DFT results

According to PBEsol+D3(BJ), the (11-20) face of ordered KCl0.5I0.5 (R-3m, rhombohedral) (11.4 Å thick film) has an electron affinity of 1.55 eV.